First-principles data

crystal; space group; case; theory; remark; result
K₂Mg₂AsBi; #99; -; MN15; -; volume 31 Å^3/atom
GeSiO4; Cmmm; +4.5% shear strain between [001] and [100]; r²SCAN; -; calculated Eg 4.0 eV
RbKNa₂Se₂; #99; -; TM; -; ΔEf -1.1 eV per atom
Ca2SnF8; C2/m; +1.5% shear strain between [010] and [001]; r²SCAN; -; static εr 7
TaMoRu₃Ag₃; #187; -; PET-OMAD-S (machine-learned potential); -; volume 15 Å^3/atom
CdZn₃Se₂Te₂; #6; -; Stillinger-Weber (force field); without LO-TO splitting; highest-frequency Γ mode without LO–TO splitting 305 cm-1
CaPtO₃; #63; -; r²SCAN; -; "GH 80.14 GPa; Young's modulus E in the Hill approximation 207.8 GPa; Voigt-Reuss-Hill Poisson ratio ν_VRH 0.296; aggregate compressional wave velocity VP 5.823 km s⁻¹; polycrystalline shear wave velocity 3.132 km s⁻¹; Debye temperature from elastic constants 461.1 K"
GeAlSbSe; P3m1; -; r2SCAN+rVV10; -; volume 28 Å^3/atom